DFT results

crystal	symmetry	method	remark	enthalpy of formation [eV per atom]
B1 Ga3 In2 N6	Pmm2	HSE06 hybrid DFT	-	-0.17
Ag2 Pd1 Zr1	I4/mmm	BEEF-vdW	-	-0.21
Li2 S3 Se1 Ta2	P3m1	r2SCAN+rVV10+SOC	-	-1.42
Al1 Cu4 Ti1	F-43m	MS-B86bl	-	-0.16
Y4Zr2C5N	Cm	HSE06 hybrid DFT	-	-0.55
Ca4MgAg	P4/mmm	r2SCAN+SOC	-	-0.12
C3 Si1 Ti4	Pm-3m	HSE06 hybrid DFT	-	-0.51
Na2 Te5	C2/m	MS2	doubtful: it includes the strain energy of another functional's geometry	-0.41